DFT results

the reaction SiCl3CH2CHCH2* → SiCl2CH2CHCH2* + Cl* on Si-terminated MnP-type RhSi(011) (axes b < a < c) by harmonic transition-state theory on r²SCAN+rVV10//rev-vdW-DF2 (remark: the same calculation in rev-vdW-DF2 missed its lab check on barriers) => decadic logarithm of the forward rate coefficient in s⁻¹ at 200 °C 1.8, decadic logarithm of the forward rate coefficient in s⁻¹ at 300 °C 3.8, decadic logarithm of the forward rate coefficient in s⁻¹ at 400 °C 5.1, log10 kb (s⁻¹ per site, unit coverages) at 300 °C -8.6, log10 of the probability of reaction per surface impingement from the gas at 300 °C -4.9
CH₃CHCH(ads) → CH₃CCH(ads) + H(ads) on ε-TaN(10-11) (N termination) by harmonic transition-state theory on RPBE//rev-vdW-DF2 => decadic logarithm of the forward rate coefficient in s⁻¹ at 200 °C 11.3, decadic logarithm of the forward rate coefficient in s⁻¹ at 300 °C 11.7, decadic logarithm of the forward rate coefficient in s⁻¹ at 400 °C 12.1, log10 kb (s⁻¹ per site, unit coverages) at 300 °C 3.6
the reaction AlF2* → AlF* + F* on W(110) by harmonic transition-state theory on r²SCAN+rVV10//rev-vdW-DF2 (remark: the same calculation in rev-vdW-DF2 missed its lab check on barriers) => decadic logarithm of the forward rate coefficient in s⁻¹ at 200 °C 7.1, decadic logarithm of the forward rate coefficient in s⁻¹ at 300 °C 8.1, decadic logarithm of the forward rate coefficient in s⁻¹ at 400 °C 8.9, log10 kb (s⁻¹ per site, unit coverages) at 300 °C 9.8
Co(CH₂CHCH)(CO)₃* dissociation into Co(CO)₃* and CH₂CHCH* on Co(0001) by harmonic transition-state theory on RPBE//rev-vdW-DF2 (remark: the saddle is mainly another motion than the bond's breaking) => decadic logarithm of the forward rate coefficient in s⁻¹ at 200 °C 12.5, decadic logarithm of the forward rate coefficient in s⁻¹ at 300 °C 12.7, decadic logarithm of the forward rate coefficient in s⁻¹ at 400 °C 12.8
reaction MoH* + H* → Mo* + H₂* on Si-terminated tetragonal MoSi₂(112) by harmonic transition-state theory on r²SCAN+rVV10//rev-vdW-DF2 (remark: the same calculation in rev-vdW-DF2 missed its lab check on barriers; probably too high; only an estimate, as no saddle converged) => lg(kf/s⁻¹) at 200 °C, site-normalised, unit coverages 3.4, lg(kf/s⁻¹) at 300 °C, site-normalised, unit coverages 5.6, lg(kf/s⁻¹) at 400 °C, site-normalised, unit coverages 7.2, log10 kb (s⁻¹ per site, unit coverages) at 300 °C 12.1
surface dissociation step AlClF₂* + * → AlClF* + F* on Al/Rh-terminated RhAl(110) by harmonic transition-state theory on rev-vdW-DF2 (remark: this method missed its lab check on barriers) => decadic logarithm of the forward rate coefficient in s⁻¹ at 200 °C 6.4, decadic logarithm of the forward rate coefficient in s⁻¹ at 300 °C 7.6, decadic logarithm of the forward rate coefficient in s⁻¹ at 400 °C 8.4, log10 kb (s⁻¹ per site, unit coverages) at 300 °C 11.3, log10 of the probability of reaction per surface impingement from the gas at 300 °C 0.0
decomposition of surface-bound CH₂CHC(O)CHCC to surface-bound CHCHC(O)CHCC and hydrogen adatom on Rh(211) by harmonic transition-state theory on rev-vdW-DF2 (remark: this method missed its lab check on barriers) => decadic logarithm of the forward rate coefficient in s⁻¹ at 200 °C 8.9, decadic logarithm of the forward rate coefficient in s⁻¹ at 300 °C 9.6, decadic logarithm of the forward rate coefficient in s⁻¹ at 400 °C 10.2, log10 kb (s⁻¹ per site, unit coverages) at 300 °C 9.4
SiH₃SiHSiH₃* dissociation to SiH₃SiH* + SiH₃* on NbSi₂(10-12)-Si by harmonic transition-state theory on optB88-vdW//rev-vdW-DF2 (remark: the same calculation in rev-vdW-DF2 missed its lab check on barriers) => decadic logarithm of the forward rate coefficient in s⁻¹ at 200 °C 10.9, decadic logarithm of the forward rate coefficient in s⁻¹ at 300 °C 11.3, decadic logarithm of the forward rate coefficient in s⁻¹ at 400 °C 11.5, log10 kb (s⁻¹ per site, unit coverages) at 300 °C 7.6
CH₂CCC* dissociation into CH₂C* and C2* on Ru(10-15) by harmonic transition-state theory on optB88-vdW//rev-vdW-DF2 (remark: the same calculation in rev-vdW-DF2 missed its lab check on barriers) => decadic logarithm of the forward rate coefficient in s⁻¹ at 200 °C 3.0, decadic logarithm of the forward rate coefficient in s⁻¹ at 300 °C 4.8, decadic logarithm of the forward rate coefficient in s⁻¹ at 400 °C 6.0, log10 kb (s⁻¹ per site, unit coverages) at 300 °C -2.6
surface dissociation step CH₂CCH* + * → CHCCH* + H* on Co/Si-terminated CoSi₂(110) by harmonic transition-state theory on rev-vdW-DF2 (remark: this method missed its lab check on barriers) => decadic logarithm of the forward rate coefficient in s⁻¹ at 200 °C 3.8, decadic logarithm of the forward rate coefficient in s⁻¹ at 300 °C 5.5, decadic logarithm of the forward rate coefficient in s⁻¹ at 400 °C 6.7, log10 kb (s⁻¹ per site, unit coverages) at 300 °C 9.6
reaction chain-C6* → CCCC* + C2* on Si-terminated tetragonal WSi2(112), chain-C6: a chain of bare carbon atoms by harmonic transition-state theory on r²SCAN+rVV10//rev-vdW-DF2 (remark: the same calculation in rev-vdW-DF2 missed its lab check on barriers) => decadic logarithm of the forward rate coefficient in s⁻¹ at 200 °C -11.7, decadic logarithm of the forward rate coefficient in s⁻¹ at 300 °C -7.1, decadic logarithm of the forward rate coefficient in s⁻¹ at 400 °C -3.9, log10 kb (s⁻¹ per site, unit coverages) at 300 °C 3.7
the reaction AlH(N(CH3)2)* → AlH* + N(CH3)2* on Al-terminated Al3Ta(110) by harmonic transition-state theory on optB88-vdW//rev-vdW-DF2 (remark: the same calculation in rev-vdW-DF2 missed its lab check on barriers) => decadic logarithm of the forward rate coefficient in s⁻¹ at 200 °C 2.5, decadic logarithm of the forward rate coefficient in s⁻¹ at 300 °C 4.3, decadic logarithm of the forward rate coefficient in s⁻¹ at 400 °C 5.6, log10 kb (s⁻¹ per site, unit coverages) at 300 °C 8.7